{"compound": "clean tungsten (110) surface", "system": "reaction [C5H14NSi]* + MoCp2H2 → H* + [C5H14NSi]MoH(C5H5)2* (MoCp2H2 = bis(cyclopentadienyl)dihydridomolybdenum) at a full inhibitor layer of (dimethylamino)trimethylsilane (bound by SiMe3(NMe2) → SiC5H14N* + ½ H2; 2.0 per nm²), 1.48 nm² cell, gas at 10 Pa", "method": "transition-state theory on optB88-vdW//r2SCAN+rVV10", "remark": "not checked against measurements; a structure isn't fully relaxed; from a constrained structure, not a true saddle; the final products' energy is unknown; with estimated vibrations", "log10 of the net rate per site in s⁻¹, ignoring competing reactions (150 °C)": -43.2, "log10 of the net rate per site in s⁻¹, ignoring competing reactions (250 °C)": -35.1, "log10 of the net rate per site in s⁻¹, ignoring competing reactions (350 °C)": -29.7}
{"compound": "slab model of the tetragonal HfO2 (100) surface (P42/nmc, free-standing, 8 cation layers)", "system": "indexed on a 3.6 × 3.6 × 5.2 Å cell, at +1.5% biaxial strain, bare", "method": "r2SCAN+rVV10", "remark": "not checked against measurements; the film left that phase as it relaxed, and what it became depends on the search", "spacing between cation layers 1 and 2 (counted from the surface, mean of both faces) [Å]": 1.111, "spacing between cation layers 2 and 3 (counted from the surface, mean of both faces) [Å]": 2.484, "spacing between cation layers 3 and 4 (counted from the surface, mean of both faces) [Å]": 1.250, "spacing between cation layers 4 and 5 (counted from the surface, mean of both faces) [Å]": 2.391}
{"compound": "gas-phase reaction of PtCl2(CO) with CH4 giving the oxidative-addition product PtH(CH3)Cl2(CO)", "method": "ωB97X-D3(BJ)", "remark": "a species has a lower, rearranged form", "C-H distance (broken bond, in the product) [Å]": 2.43, "C-H Mayer bond order (broken bond, in the product)": 0.04, "Pt-C distance (new bond in the product) [Å]": 2.03, "Pt-C Mayer bond order (new bond in the product)": 0.89, "Pt-H distance (new bond in the product) [Å]": 1.50, "Pt-H Mayer bond order (new bond in the product)": 0.94}
{"compound": "originally unterminated anatase TiO2(101) in which 2.6 oxygen atoms per nm² have each been exchanged for 2 fluorine", "system": "reaction O(surface) + F2(g) → 2 F(surface) + 1/2 O2(g), 1.16 nm² cell", "method": "HSE06//r2SCAN+rVV10", "remark": "not checked against measurements", "mean reaction energy (from zero up to this coverage) [eV]": -4.52}
{"compound": "amorphous InGaZnO4 (a-InGaZnO4)", "system": "Ga atom (bonded to 4 O; 2.30 Å from the defect) at an O vacancy holding two H (charge +2; as one H on metal and a hydroxyl; the missing O was bonded to 3 In; nearest metals In at 2.0 Å, In at 2.1 Å, In at 2.3 Å, Zn at 3.1 Å and In at 3.2 Å)", "method": "LAK on r2SCAN geometries", "remark": "such values missed their lab check; a learned potential made the glass", "quadrupole coupling C_Q of ⁷¹Ga [MHz]": 16.6}
{"compound": "halite-type ZnO with calcium replacing 8.33% of the host cations", "system": "stress-free, one quasi-random Zn44Ca4O48 cell", "method": "HSE06 on r2SCAN+rVV10 geometries", "remark": "the same calculation in r2SCAN+rVV10 missed its lab check", "energy relative to the wurtzite phase [meV per formula unit]": 222.4}
{"compound": "gas-phase electron-impact dissociative ionization AsCl2(SH) + e⁻ → Cl⁺ + AsCl(SH) + 2e⁻", "method": "B2GP-PLYP-D3(BJ)//ωB97X-D3(BJ)", "remark": "not checked against measurements", "thermochemical threshold energy at 0 K [eV]": 15.97}
{"compound": "W_2/ZnO(10-10) (wurtzite, bare surface)", "system": "lowest form found, unreacted with the surface", "method": "r2SCAN+rVV10", "remark": "this method missed its lab check; rests on an intact structure that is metastable against reacting with the surface", "binding energy per atom against isolated adatoms (positive if bound) [eV]": 1.67, "energy to detach one atom as an isolated adatom [eV]": 3.33, "energy per atom relative to the bulk metal [eV]": 3.95, "binding energy per atom against free atoms (positive if bound) [eV]": 4.40}
{"compound": "adsorbate-free Ru(0001)", "system": "surface Ru atom (bonded to 9 Ru, and to Ta of the adsorbate; 0.1 Å below the adsorbate-free surface's top heavy atom) beside intact adsorbed TaCl5, coverage 0.99 per nm²", "method": "r2SCAN+rVV10", "shortest bond length Ru-Ru [Å]": 2.52, "longest bond length Ru-Ru [Å]": 2.75, "bond length Ru-Ta (to the adsorbate) [Å]": 2.49}
{"compound": "gas-phase reaction Si(tBu)(NMe2)3 → SiH(NMe2)3 + Me2C=CH2", "method": "ωB97M-V//PBE0-D3(BJ)", "remark": "not checked against measurements", "reaction enthalpy at 298 K [kJ/mol]": 93.7, "Gibbs energy of reaction at 298 K and 1 bar [kJ/mol]": 38, "Gibbs energy of reaction at 500 K and 1 bar [kJ/mol]": 0.0, "Gibbs energy of reaction at 700 K and 1 bar [kJ/mol]": -37}
{"compound": "charge-compensated Mg-doped tetragonal HfO2 (P42/nmc) with Mg on 6.25% of cation sites and vacancies on 3.12% of O sites", "system": "clamped to the polar phase's (111) plane at 0% biaxial strain, in its own lowest orientation, one quasi-random Hf30Mg2O62 cell", "method": "r2SCAN+rVV10", "remark": "the tetragonal cell is distorted, and is tetragonal only on average", "density [g/cm³]": 10.142, "effective polar phonon frequency [cm-1]": 221}
{"compound": "diamond cubic silicon", "space_group": "Fd-3m, no. 227", "system": "Vac(Si)–H(i), charge -1, C3v symmetry", "method": "PBEsol at r2SCAN's lattice", "remark": "the ground state's spin is unsure", "bond length H-Si (at the defect, 64-site cell, one k-point) [Å]": 1.524}
{"compound": "a free-standing (110) film of 2 cation layers cut from non-polar orthorhombic (Pbcn) ZrO2", "system": "indexed on a 5.0 × 5.6 × 5.2 Å cell, bare, held to its symmetry", "method": "r2SCAN+rVV10", "remark": "the same calculation in HSE06 missed its lab check; the Pbcn crystal isn't quite a minimum; keeps its phase only while its symmetry is held; the k-mesh can miss a band edge", "ionisation energy (from the bulk band edge, mean of both faces) [eV]": 6.68}
{"compound": "amorphous In-Ga-Zn oxide (In:Ga:Zn = 4:2:3)", "system": "O atom (bonded to 3 In; 3.61 Å from the defect) at interstitial H (charge -1; as H on metal; nearest metals Zn at 1.7 Å, In at 2.0 Å, Ga at 2.5 Å, Zn at 3.0 Å and In at 3.1 Å)", "method": "r2SCAN meta-GGA", "remark": "such values missed their lab check; a learned potential made the glass; usually not the lowest form at this charge; includes a lasting rearrangement of the glass", "quadrupole coupling C_Q of ¹⁷O [MHz]": 6.18, "field-gradient asymmetry η": 0.23}
{"compound": "hydroxylated α-quartz SiO2(0001) (9.7 geminal silanols per nm²) with 3.5 OH per nm² exchanged for Cl", "system": "removal of one surface atom as SiCl4(g), 1.44 nm² cell", "method": "rev-vdW-DF2//r2SCAN+rVV10", "remark": "not checked against measurements; an upper bound", "removal energy (at the easiest site found, with any ligands taken from the surface) [eV]": 7.38}
{"compound": "interstitial nitrogen at the commensurate interface between Ru(0001) and silicon-terminated CoSi2(111)", "system": "most stable interstitial site, one solute atom per 0.86 nm², matched at 7:13 surface cells, rotated by 5.2°, Ru strained by 2% and 2%", "method": "r2SCAN meta-GGA", "remark": "not checked against measurements; an idealized interface, with no sites tried inside the Ru", "segregation energy from an interstitial site in bulk CoSi2 (negative if bound) [eV]": -0.92}